Computed values

According to PBEsol, ZnSiO3 in Imm2 (Imm2 starting structure) has a speed of sound (shear waves, polycrystal) of 4.153 km s⁻¹ and a Debye temperature from elastic constants of 671.4 K.

At the PBE level, LiAgH2 in Pmn21 shows a speed of sound (shear waves, polycrystal) of 2.209 km s⁻¹ and a Debye temperature from elastic constants of 333.0 K.

According to PBEsol, TaRuIrCo in Pmmm has a speed of sound (shear waves, polycrystal) of 3.163 km s⁻¹ and a Debye temperature from elastic constants of 439.5 K.

At the PBE+D3(BJ) level, bcc Sb shows a speed of sound (shear waves, polycrystal) of 1.828 km s⁻¹ and a Debye temperature from elastic constants of 204.5 K. In the lab, Sb (R-3m) shows a transverse speed of sound of 1.73 km/s (293 K) and a Debye temperature of 211 K (low-temperature value).

According to PET-OMAD-S (machine-learned potential), ZrTiVN3 in P-3m1 (P-3m1 ordered phase, 33% dissimilar pairs) has a speed of sound (shear waves, polycrystal) of 4.449 km s⁻¹ and a Debye temperature from elastic constants of 690.0 K.

According to PBE+D3(BJ)-ATM, NaNbO3 in R3c has a speed of sound (shear waves, polycrystal) of 3.277 km s⁻¹ and a Debye temperature from elastic constants of 475.9 K.

At the LDA level, ordered AlAs0.5Sb0.5 in P3m1 shows a speed of sound (shear waves, polycrystal) of 2.933 km s⁻¹ and a Debye temperature from elastic constants of 331.0 K.

At the PBE level, LiAuTe in Fddd shows a speed of sound (shear waves, polycrystal) of 0.808 km s⁻¹ and a Debye temperature from elastic constants of 90.87 K.

At the PBEsol level, Ca3VO4 in Pm-3m shows a speed of sound (shear waves, polycrystal) of 4.739 km s⁻¹ and a Debye temperature from elastic constants of 674.9 K.

According to PBEsol, RbTlBr4 in P2_1/c has a speed of sound (shear waves, polycrystal) of 1.037 km s⁻¹ and a Debye temperature from elastic constants of 104.6 K.

According to CHGNet 0.3.0 (machine-learned potential), diamond-cubic Ge has a speed of sound (shear waves, polycrystal) of 0.924 km s⁻¹ and a Debye temperature from elastic constants of 109.1 K. Experimentally, Ge (Fd-3m) has a transverse speed of sound of 3.1 km/s (293 K) and a Debye temperature of 360 K (3-layer polytype, calorimetric, fitted where Cm = half of 3R).

At the PBEsol level, ScAl5N6 in C2/m shows a speed of sound (shear waves, polycrystal) of 6.850 km s⁻¹ and a Debye temperature from elastic constants of 1089 K.

According to PBE, IrPdSi2 in Pmm2 has a speed of sound (shear waves, polycrystal) of 2.725 km s⁻¹ and a Debye temperature from elastic constants of 376.2 K.

At the PBEsol level, MoAg in Cmmm shows a speed of sound (shear waves, polycrystal) of 2.325 km s⁻¹ and a Debye temperature from elastic constants of 311.0 K.

According to r²SCAN, Si-XII has a speed of sound (shear waves, polycrystal) of 5.336 km s⁻¹ and a Debye temperature from elastic constants of 665.6 K. As measured, Si (Fd-3m) has a transverse speed of sound of 5.5 km/s and a Debye temperature of 647 K (calorimetric, low-temperature limit, T to 0 K).

According to PBEsol, In5GaP6 in P31m has a speed of sound (shear waves, polycrystal) of 2.701 km s⁻¹ and a Debye temperature from elastic constants of 309.2 K.

At the GFN1-xTB (tight binding) level, ZrSe2 in I4_1/amd shows a speed of sound (shear waves, polycrystal) of 2.209 km s⁻¹ and a Debye temperature from elastic constants of 247.1 K.

At the PBEsol level, Al3PAs2 in P3m1 shows a speed of sound (shear waves, polycrystal) of 3.554 km s⁻¹ and a Debye temperature from elastic constants of 420.1 K.

According to PBEsol, Pb2TiSiO6 in Fm-3m has a speed of sound (shear waves, polycrystal) of 3.531 km s⁻¹ and a Debye temperature from elastic constants of 525.5 K.

According to r²SCAN, Cu in Fm-3m has a speed of sound (shear waves, polycrystal) of 2.503 km s⁻¹ and a Debye temperature from elastic constants of 371.1 K. Measurements on Cu (Fm-3m) find a transverse speed of sound of 2325 m/s (fcc) and a Debye temperature of 343 K (low-temperature value).

According to PBE, ordered AlP0.25As0.75 in Pmm2 has a speed of sound (shear waves, polycrystal) of 3.544 km s⁻¹ and a Debye temperature from elastic constants of 412.9 K.

According to PBEsol, Li2TaNbO6 in Amm2 has a speed of sound (shear waves, polycrystal) of 1.821 km s⁻¹ and a Debye temperature from elastic constants of 255.4 K.

At the PBEsol level, Lu2Sn2O7 in C2/m shows a speed of sound (shear waves, polycrystal) of 2.317 km s⁻¹ and a Debye temperature from elastic constants of 311.8 K.

At the PBEsol level, SiSn in P63mc shows a speed of sound (shear waves, polycrystal) of 2.883 km s⁻¹ and a Debye temperature from elastic constants of 317.9 K.